{"compound": "Sn", "space_group": "#194", "method": "LDA+SOC", "density of states within about 0.2 eV of the Fermi level [states/eV per atom]": 0.078}